When substitutional Mn on Si sites at the (011) twin boundary in C54 TiSi₂ (0.88 solute atoms per nm², with a the shortest axis and c the longest) is calculated with RPBE (remark: not checked against measurements), the segregation energy from the same sort of site in bulk TiSi2 (negative if bound) (most stable site) is -0.42 eV.